DFT results

The reaction Ge-H* + HfCl4 → Ge-Cl* + HfHCl3 on Ge(100)-(2×1), with one H on each dimer atom (1.28 nm² cell, gas at 10 Pa) was studied in transition-state theory on ωB97M-V//r2SCAN+rVV10 (remark: r2SCAN+rVV10 missed its lab check on sticking probabilities), where its Arrhenius activation energy of the reaction from the adsorbed state at 250 °C equals 1.37 eV, its decadic logarithm of the rate coefficient in s⁻¹ for reaction out of the adsorbed state at 250 °C equals -1.0, its log10 of the reverse rate constant in s⁻¹ at 250 °C equals 9.6 and its log10 of the reactive sticking probability at 250 °C equals -11.9.
The reaction Mo(C6H6)2 → Mo(C6H6)* + C6H6 on non-crystalline TiO$_{2}$ with 4.1 surface OH groups per square nanometer (1.46 nm² supercell, gas pressure 10 Pa) was studied in transition-state theory on rev-vdW-DF2//r2SCAN+rVV10 (remark: this method missed its lab check on sticking probabilities; a lower path may exist; a spin crossing wasn't calculated; an electron probably moves on adsorption; one patch of a glass that a learned potential made; the adsorbed molecule is an ion; the saddle covers only part of the step; the saddle may be that of another motion), where its Arrhenius activation energy of the reaction from the adsorbed state at 250 °C equals 1.28 eV and its decadic logarithm of the rate coefficient in s⁻¹ for reaction out of the adsorbed state at 250 °C equals 0.7.
The reaction [C2H5O]* + Hf(NMe2)4 → NMe2* + [C2H5O]Hf(NMe2)3 (Hf(NMe2)4 = tetrakis(dimethylamido)hafnium) at a full inhibitor layer of ethanol (bound by EtOH → C2H5O* + ½ H2; 4.7 per nm²) on Cu(111) (clean surface) (1.48 nm² supercell, gas pressure 10 Pa) was studied in transition-state theory on optB88-vdW//r2SCAN+rVV10 (remark: not checked against measurements; from a constrained structure, not a true saddle; the top may be a constrained point on the way into the layer; with estimated vibrations), where its Arrhenius activation energy of the reaction from the adsorbed state at 250 °C equals 0.70 eV, its decadic logarithm of the rate coefficient in s⁻¹ for reaction out of the adsorbed state at 250 °C equals 3.2 and its log10 of the reactive sticking probability at 250 °C equals -9.1.
The reaction HfCl4 → HfCl3* + Cl* at a full inhibitor layer of 1,2-ethanedithiol (bound by ethanedithiol → C2H5S2* + ½ H2; 3.2 per nm²), less one molecule per cell, on bare Ru(0001) (1.57 nm² cell, gas at 10 Pa) was studied in transition-state theory on optB88-vdW//r2SCAN+rVV10 (remark: not checked against measurements; from a constrained structure, not a true saddle; with estimated vibrations), where its Arrhenius activation energy of the reaction from the adsorbed state at 250 °C equals 0.25 eV, its decadic logarithm of the rate coefficient in s⁻¹ for reaction out of the adsorbed state at 250 °C equals 10.7, its log10 of the reverse rate constant in s⁻¹ at 250 °C equals 9.4 and its base-10 logarithm of the per-site forward rate in s⁻¹ at 250 °C, assuming no reverse reaction equals 4.1.
The reaction [C6H6N]* + GaMe3 → Me* + [C6H6N]GaMe2 (GaMe3 = trimethylgallium) at a full inhibitor layer of aniline (bound by aniline → C6H6N* + ½ H2; 4.5 per nm²), less one molecule per cell, on clean TiN(100) (1.78 nm² supercell, gas pressure 10 Pa) was studied in transition-state theory on r2SCAN+rVV10 (remark: not checked against measurements; with estimated vibrations), where its Arrhenius activation energy of the reaction from the adsorbed state at 250 °C equals 0.89 eV, its log10(ν / s⁻¹) of the reaction out of the adsorbed state at 250 °C equals 10.6, its decadic logarithm of the rate coefficient in s⁻¹ for reaction out of the adsorbed state at 250 °C equals 2.0, its log10 of the reverse rate constant in s⁻¹ at 250 °C equals 12.4, its −k$_{B}$ d ln k$_{des}$/d(1/T) of the gaseous product at 250 °C equals 1.31 eV and its log₁₀ of the Arrhenius prefactor for desorption of the gaseous reaction product, in s⁻¹, at 250 °C equals 19.8.
Within transition-state theory on optB88-vdW//r2SCAN+rVV10, the reaction Mo(NMe2)3* + H2 → MoH(NMe2)2* + HNMe2 on wurtzite CoO(0001) with 5.7 bridging OH per nm² (a model of cobalt's native oxide), carrying the product of O-H* + Mo(NMe2)4 → O-Mo(NMe2)3* + HNMe2 (1.40 nm² cell, gas at 10 Pa) (remark: not checked against measurements; a higher saddle may lie on the way; the precursor's own reaction is doubtful; the reference surface relaxed to a lower form; this method nearly closes the oxide's gap) is found to have an Arrhenius activation energy of the reaction from the adsorbed state at 250 °C of 0.60 eV, a decadic logarithm of the rate coefficient in s⁻¹ for reaction out of the adsorbed state at 250 °C of 5.4 and a log10 of the reactive sticking probability at 250 °C of -7.7.
Within transition-state theory on rev-vdW-DF2//r2SCAN+rVV10, the reaction MoO2Cl2 → MoO2Cl* + Cl* at a full inhibitor layer of (dimethylamino)trimethylsilane (bound by SiMe3(NMe2) + H* → SiC3H9* + C2H7N; 3.1 per nm²) on HfO$_{2}$($\bar{1}$11) (monoclinic, hydroxylated, terminal OH 2.3/nm², bridging OH 2.3/nm²) (1.31 nm² supercell, gas pressure 10 Pa) (remark: not checked against measurements; from a constrained structure, not a true saddle; the top may be a constrained point on the way into the layer; the top of the way in, as none of the reaction's own was located; with estimated vibrations) is found to have an Arrhenius activation energy of the reaction from the adsorbed state at 400 °C of 0.86 eV, a decadic logarithm of the rate coefficient in s⁻¹ for reaction out of the adsorbed state at 400 °C of 4.7 and a base-10 logarithm of the per-site forward rate in s⁻¹ at 400 °C, assuming no reverse reaction of -6.5.
The reaction O-H* + MoO2Cl2 → O-MoO2Cl* + HCl on rutile SnO$_{2}$(110) terminated by 4.7 terminal and 4.7 bridging OH groups per nm² (1.29 nm² supercell, gas pressure 10 Pa) was studied in transition-state theory on ωB97M-V//r2SCAN+rVV10 (remark: r2SCAN+rVV10 missed its lab check on sticking probabilities; sensitive to the slab's thickness), where its Arrhenius activation energy of the reaction from the adsorbed state at 250 °C equals 0.67 eV, its decadic logarithm of the rate coefficient in s⁻¹ for reaction out of the adsorbed state at 250 °C equals 6.9, its log10 of the reverse rate constant in s⁻¹ at 250 °C equals 9.6 and its log10 of the reactive sticking probability at 250 °C equals -1.3.
The reaction MoO2Cl2 → MoO2Cl* + Cl* at a full inhibitor layer of ethanol (bound by EtOH → C2H5O* + H*; 5.1 per nm²) on pristine C54-TiSi$_{2}$(001) (1.57 nm² supercell, gas pressure 10 Pa) was studied in transition-state theory on r2SCAN+rVV10 (remark: not checked against measurements; from a constrained structure, not a true saddle; the slab has a lower form; the top may be a constrained point on the way into the layer; with estimated vibrations), where its Arrhenius activation energy of the reaction from the adsorbed state at 400 °C equals 0.36 eV, its log10 of the reverse rate constant in s⁻¹ at 400 °C equals 2.4 and its base-10 logarithm of the per-site forward rate in s⁻¹ at 400 °C, assuming no reverse reaction equals 0.3.
The reaction MoO2Cl2 → MoOCl2* + O* at a full inhibitor layer of butanethiol (bound by BuSH → C4H9S* + ½ H2; 5.9 per nm²), less one molecule per cell, on Mo(110) (clean surface) (1.54 nm² supercell, gas pressure 10 Pa) was studied in transition-state theory on r2SCAN+rVV10 (remark: not checked against measurements; from a constrained structure, not a true saddle; the adsorbed precursor is ionized, so this holds only at about one per cell; the top may be a constrained point on the way into the layer; with estimated vibrations), where its Arrhenius activation energy of the reaction from the adsorbed state at 400 °C equals 0.34 eV, its log10(ν / s⁻¹) of the reaction out of the adsorbed state at 400 °C equals 12.2 and its decadic logarithm of the rate coefficient in s⁻¹ for reaction out of the adsorbed state at 400 °C equals 9.6.
Within transition-state theory on optB88-vdW//r2SCAN+rVV10, the reaction O-H* + ZnEt2 → O-ZnEt* + C2H6 (ZnEt2 = diethylzinc) at a full inhibitor layer of (dimethylamino)trimethylsilane (bound by SiMe3(NMe2) + H* → SiC3H9* + C2H7N; 2.7 per nm²) on non-crystalline Al$_{2}$O$_{3}$ with 7.2 surface OH groups per square nanometer (1.11 nm² supercell, gas pressure 10 Pa) (remark: not checked against measurements; one patch of a glass that a learned potential made; the slab has a lower form; with estimated vibrations) is found to have an Arrhenius activation energy of the reaction from the adsorbed state at 250 °C of 0.72 eV, a decadic logarithm of the rate coefficient in s⁻¹ for reaction out of the adsorbed state at 250 °C of 5.2, a log10 of the reverse rate constant in s⁻¹ at 250 °C of -2.7, a lg(k$_{des}$/s⁻¹) for gaseous product desorption, T = 250 °C of 12.4 and a log10 of the reactive sticking probability at 250 °C of -4.4.
The reaction O-H* + Si(nBu)(OH)3 → O-Si(nBu)(OH)2* + H2O (Si(nBu)(OH)3 = butyltrihydroxysilane) on non-crystalline SiO$_{2}$ with 4.1 surface OH groups per square nanometer (1.45 nm² supercell, gas pressure 10 Pa) was studied in transition-state theory on HSE06-D3(BJ)//r2SCAN+rVV10 (remark: r2SCAN+rVV10 missed its lab check on sticking probabilities; one patch of a glass that a learned potential made; the slab has a lower form; with estimated vibrations), where its Arrhenius activation energy of the reaction from the adsorbed state at 250 °C equals 1.25 eV, its log10 of the reverse rate constant in s⁻¹ at 250 °C equals -2.9 and its log10 of the reactive sticking probability at 250 °C equals -6.8.
Within transition-state theory on rev-vdW-DF2//r2SCAN+rVV10, the reaction [C4H9S]* + HfCpCl3 → Cl* + [C4H9S]Hf(C5H5)Cl2 (HfCpCl3 = trichloro(cyclopentadienyl)hafnium) at a full inhibitor layer of butanethiol (bound by BuSH → C4H9S* + ½ H2; 6.1 per nm²) on W(110) (clean surface) (1.48 nm² supercell, gas pressure 10 Pa) (remark: not checked against measurements; an inhibitor lifts off the surface, over an unknown barrier; from a constrained structure, not a true saddle; includes a rearrangement of the surface; the top may be a constrained point on the way into the layer; with estimated vibrations) is found to have an Arrhenius activation energy of the reaction from the adsorbed state at 250 °C of 2.78 eV, a decadic logarithm of the rate coefficient in s⁻¹ for reaction out of the adsorbed state at 250 °C of -14.6 and a log10 of the reactive sticking probability at 250 °C of -30.7.
The reaction Ru(acac)(CO)2* + H2 → RuH(CO)2* + Hacac on amorphous MoO3 with 4.1 OH per nm² (a model of molybdenum's native oxide), carrying the product of O-H* + Ru(acac)2(CO)2 → O-Ru(acac)(CO)2* + Hacac (1.46 nm² supercell, gas pressure 10 Pa) was studied in transition-state theory on rev-vdW-DF2//r2SCAN+rVV10 (remark: not checked against measurements; a lower path may exist; one patch of a glass that a learned potential made; the precursor's own reaction is doubtful), where its Arrhenius activation energy of the reaction from the adsorbed state at 250 °C equals 1.88 eV, its decadic logarithm of the rate coefficient in s⁻¹ for reaction out of the adsorbed state at 250 °C equals -6.3, its log10 of the reverse rate constant in s⁻¹ at 250 °C equals -4.7 and its log10 of the reactive sticking probability at 250 °C equals -19.3.
Within transition-state theory on r2SCAN+rVV10, the reaction O-H* + Si(nPr)(OMe)3 → O-Si(nPr)(OMe)2* + MeOH (Si(nPr)(OMe)3 = trimethoxy(propyl)silane) on β-Si$_{3}$N$_{4}$(0001) surface terminated with 6.0 OH nm⁻² and 6.0 NH nm⁻² (1.50 nm² supercell, gas pressure 10 Pa) (remark: this method missed its lab check on sticking probabilities; a lower path may exist; the slab has a lower form) is found to have an Arrhenius activation energy of the reaction from the adsorbed state at 250 °C of 1.14 eV, a log10(ν / s⁻¹) of the reaction out of the adsorbed state at 250 °C of 11.6, a decadic logarithm of the rate coefficient in s⁻¹ for reaction out of the adsorbed state at 250 °C of 0.6, a log10 of the reverse rate constant in s⁻¹ at 250 °C of 2.1 and a log10 of the reactive sticking probability at 250 °C of -9.6.
Within transition-state theory on optB88-vdW//r2SCAN+rVV10, the reaction O-H* + Hf(MeCp)2Me(OMe) → O-Hf(MeCp)2(OMe)* + CH4 (Hf(MeCp)2Me(OMe) = methoxo(methyl)bis(methylcyclopentadienyl)hafnium) on 4H-SiC(0001) with each outermost Si atom capped by a single OH (0.98 nm² supercell, gas pressure 10 Pa) (remark: r2SCAN+rVV10 missed its lab check on sticking probabilities; on the hexagonally stacked one of this polytype's two terraces; the saddle may be that of another motion) is found to have an Arrhenius activation energy of the reaction from the adsorbed state at 250 °C of 1.14 eV, a decadic logarithm of the rate coefficient in s⁻¹ for reaction out of the adsorbed state at 250 °C of -0.6, a log10 of the reverse rate constant in s⁻¹ at 250 °C of -4.6 and a log10 of the reactive sticking probability at 250 °C of -10.5.
Within transition-state theory on rev-vdW-DF2//r2SCAN+rVV10, the reaction O-H* + Hf(NMe2)4 → O-Hf(NMe2)3* + HNMe2 (Hf(NMe2)4 = tetrakis(dimethylamido)hafnium) on hydroxylated hexagonal La2O3(0001), with 10.0 OH per nm² (1.20 nm² cell, gas at 10 Pa) (remark: this method missed its lab check on sticking probabilities; a lower path may exist; includes a rearrangement of the surface; other bonds change too; the slab has a lower form; the surface has many forms, and lower ones may exist) is found to have an Arrhenius activation energy of the reaction from the adsorbed state at 250 °C of 0.05 eV and a decadic logarithm of the rate coefficient in s⁻¹ for reaction out of the adsorbed state at 250 °C of 12.4.
Within transition-state theory on rev-vdW-DF2//r2SCAN+rVV10, the reaction [C4H9S]* + CoCp2 → C5H5* + [C4H9S]Co(C5H5) (CoCp2 = bis(cyclopentadienyl)cobalt) at a full inhibitor layer of butanethiol (bound by BuSH → C4H9S* + ½ H2; 6.1 per nm²) on Co(0001) (clean surface) (1.47 nm² supercell, gas pressure 10 Pa) (remark: not checked against measurements; a structure isn't fully relaxed; an inhibitor lifts off the surface, over an unknown barrier; from a constrained structure, not a true saddle; its electronic state is in doubt; with estimated vibrations) is found to have an Arrhenius activation energy of the reaction from the adsorbed state at 250 °C of 4.68 eV and a decadic logarithm of the rate coefficient in s⁻¹ for reaction out of the adsorbed state at 250 °C of -33.9.
The reaction [C4H10O3P]H* + Hf(NMe2)4 → [C4H10O3P]Hf(NMe2)3* + HNMe2 (Hf(NMe2)4 = tetrakis(dimethylamido)hafnium) at a full inhibitor layer of butylphosphonic acid (bound by BuPO3H2 + OH* → PC4H10O3* + H2O; 4.5 per nm²), less one molecule per cell, on hydroxylated monoclinic ZrO$_{2}$($\bar{1}$11) with 4.5 bridging OH nm⁻² (1.33 nm² supercell, gas pressure 10 Pa) was studied in transition-state theory on HSE06-D3(BJ)//r2SCAN+rVV10 (remark: not checked against measurements; the reference layer relaxed to a lower form; the top may be a constrained point on the way into the layer; with estimated vibrations), where its Arrhenius activation energy of the reaction from the adsorbed state at 250 °C equals 0.20 eV, its decadic logarithm of the rate coefficient in s⁻¹ for reaction out of the adsorbed state at 250 °C equals 9.1 and its log10 of the reactive sticking probability at 250 °C equals -2.4.
Within transition-state theory on r2SCAN+rVV10, the reaction MoO2Br* + H2 → MoHO2* + HBr on Cu$_{2}$O(100) with a bridging-OH density of 5.6 nm⁻² (copper native-oxide model), holding the O-MoO$_{2}$Br* left when MoO$_{2}$Br$_{2}$ reacts with O-H* and releases HBr (1.43 nm² supercell, gas pressure 10 Pa) (remark: not checked against measurements) is found to have an Arrhenius activation energy of the reaction from the adsorbed state at 250 °C of 1.37 eV, a log10(ν / s⁻¹) of the reaction out of the adsorbed state at 250 °C of 10.0, a decadic logarithm of the rate coefficient in s⁻¹ for reaction out of the adsorbed state at 250 °C of -3.1, a log10 of the reverse rate constant in s⁻¹ at 250 °C of 10.1, a −k$_{B}$ d ln k$_{des}$/d(1/T) of the gaseous product at 250 °C of 0.31 eV and a log₁₀ of the Arrhenius prefactor for desorption of the gaseous reaction product, in s⁻¹, at 250 °C of 14.5.
The reaction [C4H9O3P]H* + MoO2Cl2 → [C4H9O3P]MoO2Cl* + HCl at a full inhibitor layer of butylphosphonic acid (bound by BuPO3H2 + OH* → PC4H10O3* + H2O; 1.4 per nm²), less one molecule per cell, on model native oxide of W: a-WO$_{3}$, 4.1 OH nm⁻² (1.46 nm² supercell, gas pressure 10 Pa) was studied in transition-state theory on r2SCAN+rVV10 (remark: not checked against measurements; a lower path may exist; from a constrained structure, not a true saddle; one patch of a glass that a learned potential made; the products lie above the transition state; with estimated vibrations), where its Arrhenius activation energy of the reaction from the adsorbed state at 400 °C equals 0.58 eV, its log10(ν / s⁻¹) of the reaction out of the adsorbed state at 400 °C equals 13.2, its decadic logarithm of the rate coefficient in s⁻¹ for reaction out of the adsorbed state at 400 °C equals 8.9 and its log10 of the reactive sticking probability at 400 °C equals -3.9.
The reaction Ru(EtCp)* + H2 → RuH(EtCp)* + H* (with that H on an atom that held the fragment) on amorphous Ta$_{2}$O$_{5}$ (4.7 OH per nm²) after chemisorption of (ethylcyclopentadienyl)(dimethylpentadienyl)ruthenium as O-Ru(EtCp)* at O-H* sites with release of Hdmpd (1.27 nm² supercell, gas pressure 10 Pa) was studied in transition-state theory on optB88-vdW//r2SCAN+rVV10 (remark: not checked against measurements; a bond of the adsorbed molecule is much longer than in the gas; one patch of a glass that a learned potential made; the precursor's own reaction is doubtful; the slab has a lower form), where its Arrhenius activation energy of the reaction from the adsorbed state at 250 °C equals 1.19 eV, its decadic logarithm of the rate coefficient in s⁻¹ for reaction out of the adsorbed state at 250 °C equals 1.5 and its base-10 logarithm of the per-site forward rate in s⁻¹ at 250 °C, assuming no reverse reaction equals -6.0.
The reaction Si-H* + MoCl5 → Si-Cl* + MoHCl4 at a full inhibitor layer of (dimethylamino)trimethylsilane (bound by SiMe3(NMe2) + H* → SiC3H9* + C2H7N; 3.4 per nm²) on Si(100)(2×1) saturated with one OH/H pair per dimer (all OH on one side of the row) (1.18 nm² supercell, gas pressure 10 Pa) was studied in transition-state theory on rev-vdW-DF2//r2SCAN+rVV10 (remark: not checked against measurements; from a constrained structure, not a true saddle; with estimated vibrations), where its Arrhenius activation energy of the reaction from the adsorbed state at 400 °C equals 3.83 eV, its decadic logarithm of the rate coefficient in s⁻¹ for reaction out of the adsorbed state at 400 °C equals -16.2 and its log10 of the reactive sticking probability at 400 °C equals -29.3.
Within transition-state theory on rev-vdW-DF2//r2SCAN+rVV10, the reaction Ru(tmm)(CO)3 → Ru(tmm)(CO)2* + CO (Ru(tmm)(CO)3 = tricarbonyl(trimethylenemethane)ruthenium) at a full inhibitor layer of acetylacetone (enol) (bound by Hacac + OH* → C5H7O2* + H2O; 2.5 per nm²) on disordered RuO$_{2}$/Ru(0001) with 3.8 OH nm⁻², a stand-in for ruthenium's native oxide (1.57 nm² supercell, gas pressure 10 Pa) (remark: not checked against measurements; from a constrained structure, not a true saddle; its electronic state is in doubt; one patch of a glass that a learned potential made; the constraint may raise the top; the true top may be higher; with estimated vibrations) is found to have an Arrhenius activation energy of the reaction from the adsorbed state at 250 °C of 1.77 eV, a decadic logarithm of the rate coefficient in s⁻¹ for reaction out of the adsorbed state at 250 °C of -4.3 and a log10 of the reactive sticking probability at 250 °C of -14.9.